Simulation summary

Within r²SCAN, an O atom (bonded to 3 In; 3.72 Å from the defect) at interstitial H (charge -1; as a hydroxyl; nearest metals Zn at 2.4 Å, In at 2.5 Å, In at 2.5 Å, In at 2.6 Å and In at 2.9 Å) in amorphous In-Ga-Zn oxide (In:Ga:Zn = 2:3:1) (remark: not checked against measurements; a learned potential made the glass; metals trap two of the electrons, and in HSE06 such forms are almost never as stable as charge +1; includes a lasting rearrangement of the glass; without the cell's charged background, about 0.2 eV higher per unit of positive charge; with the core hole its sign may differ) is found to have an initial-state O 1s binding-energy shift (relative to its element's mean in the defect-free film) of -0.60 eV and an initial-state O 1s binding-energy shift (relative to the same atom without the defect) of -0.22 eV.

Within transition-state theory on optB88-vdW//r2SCAN+rVV10, the reaction O-H* + Ru(PhEt)(Et-chd) → O-Ru(PhEt)(Et-chd·H)* (Ru(PhEt)(Et-chd) = (1-ethyl-1,4-cyclohexadiene)(ethylbenzene)ruthenium) at a full inhibitor layer of (dimethylamino)trimethylsilane (bound by SiMe3(NMe2) + H* → SiC3H9* + C2H7N; 2.8 per nm²) on amorphous SiO2 with 4.1 OH per nm² (1.45 nm² cell, gas at 10 Pa) (remark: not checked against measurements; a higher saddle may lie on the way; a spectator ligand has slipped on or left its metal; an unconfirmed saddle; crowded by its periodic images; one patch of a glass that a learned potential made; the slab has a lower form; with estimated vibrations) is found to have a Arrhenius activation energy of the reaction from the adsorbed state (250 °C) of 3.71 eV, a log10 of the rate constant of the reaction from the adsorbed state in s⁻¹ (250 °C) of -22.8 and a log10 of the forward rate per site in s⁻¹, ignoring the reverse reaction (250 °C) of -30.1.

A surface Hf atom (bonded to 6 O, and to O of the adsorbate; 3.2 Å below the adsorbate-free surface's top heavy atom; one of 3 alike) beside intact adsorbed Hf(OMe)4 on amorphous HfO2 with 6.7 OH per nm² (coverage 0.84 per nm²) was studied in HSE06 ΔSCF on r2SCAN+rVV10 geometries (remark: its lab check passed, but had no case like this; one small patch, and a learned potential made the glass; its calibration, in a metal, may not carry over; less sure for a transition metal in a compound), where its core-level Hf 4f7/2 binding energy (from the vacuum level of the adsorbate-free surface, calibrated to one measured line) equals 20.75 eV.

Within r²SCAN, substitutional S complexed with a N interstitial defect in elemental silicon-I (net magnetization 0 μB (q = +1), 1 μB (q = 0)) (remark: depends on the cell's size) is found to have a mass-weighted displacement ΔQ between the charge states (+1/0) of 0.48 amu^½ Å and a largest displacement of an atom between the charge states (+1/0) of 0.03 Å.

bond scission in adsorbed CH2NH yielding CH2N* + H* on the Si/Ti-terminated (131) plane of the C54 polymorph of TiSi2 (Miller indices for a < b < c) was studied in harmonic transition-state theory on optB88-vdW//rev-vdW-DF2 (remark: the same calculation in rev-vdW-DF2 missed its lab check on barriers), where its log10 of the forward rate constant in s⁻¹ (200 °C) equals -0.2, its log10 of the forward rate constant in s⁻¹ (300 °C) equals 2.2, its log10 of the forward rate constant in s⁻¹ (400 °C) equals 3.9, its log10 of the backward rate constant in s⁻¹ (300 °C, per site at unit coverages) equals -1.9 and its log10 of the reaction probability per collision from the gas (300 °C) equals 0.0.

Within PBEsol ΔSCF on r2SCAN+rVV10 geometries, a surface Al atom (bonded to 3 O, and to C of the adsorbate; 0.7 Å above the adsorbate-free surface's top heavy atom) beside reacted SiMe3(OH) (split into C2H7OSi (on Al and O) and CH3 (on Al)) on bare alpha-Al2O3 (0001) (θ = 0.73 nm⁻²) (remark: its lab check passed, but had no case like this; other products may be lower) is found to have a core-level Al 2p3/2 binding-energy shift (relative to the substrate's own line) of -0.55 eV.

Within r²SCAN, an O atom (bonded to 2 In and 1 Zn at 1.88 to 2.09 Å) in amorphous form of InGaZnO4 (undefected host, quenched structure no. 2) (remark: such values missed their lab check; a learned potential made the glass) is found to have a quadrupole coupling C_Q of ¹⁷O of 5.32 MHz and a field-gradient asymmetry η of 0.37.

Within harmonic transition-state theory on rev-vdW-DF2, the reaction Ru(EtCp)(dmpd)* → Ru(CH3C(CH)CHC(CH2)CH3)(EtCp)* + H* on Ru(0001) precovered with 7.5 O per nm² (1.59 nm² cell, dmpd: 2,4-dimethylpentadienyl) (remark: this method missed its lab check on clean surfaces' barriers; any barrier to entering the layer is left out; may be too fast, as any rise to the separated fragments isn't counted) is found to have a log10 of the reaction probability per collision from the gas (300 °C, if the layer doesn't block it) of 0.0.

Within r2SCAN on r2SCAN+rVV10 geometries, an F atom (bonded to Zr of the surface; accepting an H bond from O; one of 2 alike) of reacted F2 (split into 2 × F (on Zr)) on hydroxylated m-ZrO2(-111) at a bridging OH coverage of 4.5 nm⁻² (θ = 0.75 nm⁻²) (remark: other products may be lower) is found to have a Bader charge of F (ground state) of -0.75 e, a Bader charge of F (with the core hole, counting its charge) of 0.00 e, an adsorbate's gain of Bader electrons with the core hole (which overstates the charge transfer) of 0.25 and a range of the initial-state F 1s shifts over the like atoms (highest less lowest) of 0.10 eV.

The reaction AsH2C(CH3)3(g) → AsHC(CH3)3* + H* (dissociative adsorption; AsHC(CH3)3 goes to the In atom and H to the P atom) at two top atoms that surface each other across a trough (bare In and bare P) on clean InP(110) (1.47 nm² cell) was studied in r2SCAN+rVV10 (remark: charges from the smooth valence density), where its Bader charge of the reacting In atom at the transition state equals 0.86 e, its Bader charge of the reacting P atom at the transition state equals -0.71 e, its Bader charge of the reacting As atom at the transition state equals 0.26 e and its Bader charge of the reacting H atom at the transition state equals 0.02 e.

Within PBEsol, monoclinic (P21/c) ZrO2 with Gd on 6.25% of the cation sites and compensating vacancies on 1.56% of the O sites (clamped to the polar phase's (001) plane at -2% biaxial strain, in its own lowest orientation, one quasi-random Zr30Gd2O63 cell) (remark: not checked against measurements) is found to have a mean static permittivity (at fixed strain) of 19.3, a static permittivity normal to the film (at fixed strain, with its long axis along the film's normal and its twofold axis in the film's plane) of 16.7, a mean optical permittivity of 5.24, a lowest principal static permittivity (at fixed strain) of 16.5, a middle principal static permittivity (at fixed strain) of 20.1 and a highest principal static permittivity (at fixed strain) of 21.4.

Within PBEsol on r2SCAN geometries, the model's 4 Mo atoms bonded to eight Mo and one O in the electrode in a stack of metal-insulator-metal stack (amorphous SiO2, Mo(110) electrodes, O excess of 1.8 atoms/nm²) (remark: atoms' shifts narrowly missed their lab check; one small model of the interface; the stack has a lower, rebuilt form) is found to have a mean initial-state Mo 3d binding-energy shift (relative to the mean line inside the electrode) of 0.00 eV, a lowest initial-state Mo 3d binding-energy shift (relative to the mean line inside the electrode) of -0.07 eV and a highest initial-state Mo 3d binding-energy shift (relative to the mean line inside the electrode) of 0.08 eV.